Simulation summary

La2Al3I12Cl3 (P21) by r²SCAN -> mass per unit volume 2.47 g cm⁻³, energy relative to the most stable decomposition products 25 meV per atom, cohesive energy 3.24 eV/atom
rhombohedral TlPb2Te4 (No. 166) by r2SCAN+rVV10 -> mass per unit volume 7.93 g cm⁻³, energy relative to the most stable decomposition products 21 meV per atom, cohesive energy 2.99 eV/atom, density of states at the Fermi level 0.04 per eV per atom
monoclinic BaUO4 (No. 14) by r²SCAN -> mass per unit volume 7.32 g cm⁻³, cohesive energy 6.54 eV/atom; vs measured: BaUO4 (orthorhombic, Pbcm): density = 7.56 g/cm³ (298 K)
Sr2LuSi6 (I41/amd) by r²SCAN -> mass per unit volume 4.50 g cm⁻³, energy relative to the most stable decomposition products 72 meV per atom, cohesive energy 4.39 eV/atom, density of states at the Fermi level 0.22 per eV per atom
tetragonal KCrNbF6 (No. 119) by r2SCAN+U -> mass per unit volume 3.41 g cm⁻³, energy relative to the most stable decomposition products 169 meV per atom
rhombohedral Cu2FeCrO4 (No. 166) by r2SCAN+U -> mass per unit volume 5.54 g cm⁻³, energy relative to the most stable decomposition products 6 meV per atom
orthorhombic GdO(OH) (No. 29) by r²SCAN -> mass per unit volume 7.01 g cm⁻³, energy relative to the most stable decomposition products 20 meV per atom, cohesive energy 5.78 eV/atom
monoclinic BaY2F8 (No. 12) by r²SCAN -> mass per unit volume 5.04 g cm⁻³, energy relative to the most stable decomposition products -6 meV per atom, cohesive energy 6.01 eV/atom; vs measured: density = 5.08 g/cm³